Calculated properties

monoclinic hafnia (#14), point defect Sn_Hf, charge state -2 / r2SCAN meta-GGA / atoms-in-molecules (AIM) charge of one hafnium atom 3.4 Å from the defect's center 2.64 e / mean Bader charge on 4 Hf atoms at 3.5 Å from the defect centre 2.64 e / atoms-in-molecules (AIM) charge of one hafnium atom 3.6 Å from the defect's center 2.64 e / atoms-in-molecules (AIM) charge of one oxygen atom 3.6 Å from the defect's center -1.31 e / atoms-in-molecules (AIM) charge of one oxygen atom 4.4 Å from the defect's center -1.29 e / atoms-in-molecules (AIM) charge of one oxygen atom 4.5 Å from the defect's center -1.35 e